DFT results

crystal & case & theory & remark & result \\
\hline
amorphous In-Ga-Zn-O (In:Ga:Zn = 1:1:4) & O atom (bonded to 1 Ga and 3 Zn at 1.87 to 2.16 Å), defect-free, quenched sample 3 & r²SCAN & such values missed their lab check; a learned potential made the glass; the sign means little, as η is near 1 & ¹⁷O QCC (C_Q) 2.46 MHz; asymmetry parameter of the nuclear quadrupole interaction 1 \\
amorphous InGaZnO$_{4}$ & O atom (bonded to 2 In and 2 Ga; 3.44 Å from the defect) at an O vacancy holding one H (charge -1; as H on metal; the missing O was bonded to 3 In and 1 Zn; nearest metals Zn at 1.7 Å, In at 2.0 Å, In at 2.3 Å, In at 2.3 Å and Zn at 3.0 Å) & HSE06 on r²SCAN geometries & such values missed their lab check; a learned potential made the glass; it may ionize in a larger cell; metals trap two of the electrons, and in HSE06 such forms are almost never as stable as charge +1 & ¹⁷O QCC (C_Q) 2.36 MHz \\